HSE06 on r²SCAN geometries predicts that a Ga atom (bonded to 4 O; 2.53 Å from the defect) at an O vacancy (charge +2; the missing O was bonded to 1 Ga and 2 Zn; nearest metals Zn at 2.1 Å, Ga at 2.5 Å, Zn at 2.5 Å, Ga at 2.6 Å and Ga at 3.7 Å) in a-Ga-Zn-O (cation ratio Ga:Zn = 1:2) (remark: such values missed their lab check; a learned potential made the glass; the sign means little, as η is near 1) has a quadrupole interaction constant C_Q of the ⁷¹Ga nucleus of -21.4 MHz.
HSE06 predicts that H at an interstitial site in amorphous In-Ga-Zn oxide (In:Ga:Zn = 1:4:1 at. ratio) (174-atom supercell, sample 3) (remark: a learned potential made the glass; the activation energy is too high, to judge by measurements) has a long-range migration barrier from the lowest-energy site, charge state +1 of 1.35 eV.
HSE06 on r²SCAN geometries gives an O atom (bonded to 2 Ga and 2 Zn; to 2 Ga and 1 Zn without the defect; 2.50 Å from the defect) at an O vacancy holding one H (charge -1; as H on metal; the missing O was bonded to 1 Ga and 3 Zn; nearest metals Ga at 1.5 Å, Zn at 1.7 Å, Zn at 1.8 Å, Zn at 2.0 Å and Ga at 3.3 Å) in amorphous Ga-Zn oxide (Ga:Zn = 1:1) (remark: such values missed their lab check; a learned potential made the glass; metals trap two of the electrons, and in HSE06 such forms are almost never as stable as charge +1) a ¹⁷O QCC (C_Q) of 5.14 MHz.
LAK on r²SCAN geometries predicts that an O atom (bonded to 2 Ga and 2 Zn at 1.89 to 2.01 Å) in amorphous 3:1:2 indium-gallium-zinc oxide (quenched sample no. 1, free of defects) (remark: such values missed their lab check; a learned potential made the glass) has a ¹⁷O QCC (C_Q) of 2.24 MHz.
r²SCAN on r²SCAN+rVV10 geometries predicts that a C atom (in C3H9Si; bonded to 3 H and Si; one of 3 alike) of reacted SiMe3(OMe) (split into C3H9Si (on O) and CH3O (on Hf)) on hydroxylated monoclinic HfO2(-111), with 2.3 terminal OH and 2.3 bridging OH per nm² (coverage 0.76 per nm²) (remark: other products may be lower) has an atoms-in-molecules (AIM) charge on C in the ground state of -0.69 e, a Bader atomic charge q(C) in the core-hole final state, hole charge counted of -1.40 e, an increase in the adsorbate's Bader electron population with the core hole (an overestimate of the charge transfer) of 0.09 and a spread of the C 1s initial-state shifts across like atoms (highest minus lowest) of 0.33 eV.
RPBE//rev-vdW-DF2 gives the reaction SiH3SiH2* → SiH3* + SiH2* on Si-terminated MnP-type RhSi(011) (axes b < a < c) (remark: an adsorbate has partly split; the saddle has no imaginary mode on a rigid slab; the saddle is mainly another motion than the bond's breaking) a forward barrier E$_a$,fwd, referenced to the adsorbed reactant of 0.45 eV.
r2SCAN predicts that the $\mathrm{Mg_{Si}}$ defect in Si (total magnetic moment 2 μB for q = 0 and 1 μB for q = -1) (remark: the spin is unsure; the carrier changes its orbital on the way; such barriers missed their lab check, and real ones can be far lower) has an activation barrier for capture of an electron at charge 0, Marcus model of 0.59 eV and a Marcus barrier for hole capture in charge state -1 of 0.28 eV.
LAK + Boltzmann transport with a constant mean free path predicts that tetragonal LaIr$_2$Ge$_2$ (lanthanum iridium germanide) (space group P4/nmm) (crystal structure from r2SCAN) (remark: the same calculation in r2SCAN missed its lab check; so anisotropic that a polycrystal's value can lie far from the mean) has an apparent carrier density 1/(e·abs(⟨R$_H$⟩)) at 295 K of 1.81 ×10²² cm⁻³ and a μ$_{Hall}$/ℓ (T = 295 K, MFP ℓ in nm) of 2.12 cm²/(V s).
r2SCAN gives lanthanum-doped HfO$_2$ in the polar Pca2_1 phase, La on 6.25% of cation sites with compensating V_O on 1.56% of O sites ((111) film with ε$_{xx}$ = ε$_{yy}$ = +1% in the film plane, one quasirandom Hf$_{30}$La$_2$O$_{63}$ supercell, monodomain, index 1 for the long axis, index 3 for the polarization direction relative to fluorite) (remark: not checked against measurements) a piezoelectric coefficient e$_{33}$ of -1.37 C m⁻², a piezoelectric coefficient e$_{31}$ of -2.51 C m⁻², a piezoelectric coefficient e$_{32}$ of -1.71 C m⁻², a piezoelectric coefficient e$_{15}$ of -0.49 C m⁻² and a piezoelectric coefficient e$_{24}$ of 0.53 C m⁻².
HSE06 (partly with r²SCAN force constants) + T-matrix and Boltzmann transport gives the $\mathrm{P_{Al}}$ defect in AlAs (aluminum arsenide) (charge state +2, free-carrier scattering neglected, defect concentration 1 × 10²⁰ cm⁻³, T = 300 K, RTA) (remark: the same calculation in r2SCAN missed its lab check on dopants that give free carriers; the defect's scattering is probably a little low) a frequency below which phonons contribute 50% of κ$_L$ of 1.9 THz and a phonon mean free path ℓ at which the normalised accumulated κ is 50% of 390 nm.
rev-vdW-DF2 on r²SCAN+rVV10 geometries predicts that In on free-standing 1L h-BN with a single-ring hexavacancy (remark: the same calculation in r2SCAN+rVV10 missed its lab check) has an E$_b$ at the lowest-energy site, relative to the free atom (positive = bound) of 4.09 eV and an energy of the most strongly bound site measured from the adatom state on the pristine sheet of -3.80 eV.
PBEsol on rescaled r²SCAN geometries predicts that an isolated 1.48 nm thick (100) slab of cubic TiN (titanium nitride) (space group Fm-3m) (at 300 K, for charge transport in the [001] direction in a slab of 7 atomic planes) (remark: not checked against measurements) has a Sharvin conductance per unit width of 22.0 G₀/nm, a ballistic conductance normalised to cross-sectional area of 1.16 ×10¹⁵ S/m², a bulk-normalized ballistic conductance per area of 1.02 and a (σ/τ)/(σ/τ)_bulk at equal constant τ of 0.919.
LAK ΔSCF on r²SCAN geometries predicts that an added F atom (bonded to 2 Hf at 2.13 to 2.17 Å and 1 Ti at 2.20 Å; 2.0 Å into the orthorhombic Hf0.5Zr0.5O2 from the electrode's outer plane that the polarization points towards) at F on O's site (2.0 Å into the orthorhombic Hf0.5Zr0.5O2 from the electrode's outer plane that the polarization points towards) in a stack of orthorhombic-phase Hf$_{0.5}$Zr$_{0.5}$O$_2$ with TiN(111) top and bottom electrodes and 5.6 O atoms added per nm² (remark: atoms' shifts narrowly missed their lab check; one small model of the interface; the oxide has a head-to-head domain wall; the oxide's binding energies are probably too high) has a F 1s BE (vs. E$_F$, calibrated to one measured line) of 686.25 eV.
HSE06 (partly with r²SCAN force constants) + T-matrix and Boltzmann transport gives Au on Zn's site in ZnInGaO4 (space group R3m) (ordered model, charge +1, no free-carrier scattering, 1e20 defects/cm³) (remark: the same calculation in r2SCAN missed its lab check on dopants that give free carriers; the defect's scattering is probably a little low; the real, disordered material conducts heat much less well) a κ$_{lat}$ perpendicular to c at room temperature of 18.2 W/(m K) and a lattice thermal conductivity along the c axis at room temperature of 14.7 W/(m K).
rev-vdW-DF2 gives atomic Cl adsorbed on Al/Ni-terminated NiAl(110) precovered with 8.5 Cl per nm² (surface cell area 0.94 nm²) a shortest Cl–Ni bond length between adsorbate and surface of 2.29 angstrom and a shortest Cl–Al bond length between adsorbate and surface of 2.38 angstrom.
r²SCAN + Landauer transport gives the bcc Mo(110) / 4 atomic planes of fcc Al(111) / bcc Mo(110) junction (listed bottom to top, strain ≤ 2.8%, close-packed rows parallel) (remark: this method missed its lab check on sharp joins of pure metals; an idealized interface; a layer is distorted or partly rebuilt) an area-normalized resistance of 1.34 fΩ m², a mean electron reflectivity of 60.8 % and a Landauer–Büttiker conductance per unit area of 0.4524 ×10¹⁵ S/m².